First-principles data

compound, symmetry, system, functional, nuclear quadrupole coupling constant (NQCC) of gallium-69 [MHz], spin-up minus spin-down electron count in the atom's Voronoi cell [electrons]
wurtzite GaN, P63mc, "S on N's site next to a vacancy of Ga, charge -1, spin 1/2, about C1 symmetry, nucleus: Ga with 3 N at 1.92 to 1.94 Å and 1 S at 2.27 Å, 5.27 Å from the atom with the most spin", DD-PBE0 on HSE06 geometries, 23.6, 0.007